r²SCAN predicts that a Ga atom (bonded to 4 O; 3.52 Å from the defect) at an O vacancy holding one H (charge -1; as H on metal; the missing O was bonded to 3 In and 1 Zn; nearest metals Zn at 1.6 Å, In at 1.9 Å, In at 2.4 Å, In at 2.4 Å and Ga at 3.5 Å) in non-crystalline InGaZnO4 (remark: such values missed their lab check; a learned potential made the glass; metals trap two of the electrons, and in HSE06 such forms are almost never as stable as charge +1) has a ⁷¹Ga quadrupolar coupling constant C_Q of 13.1 MHz and a quadrupole asymmetry parameter η of 0.87.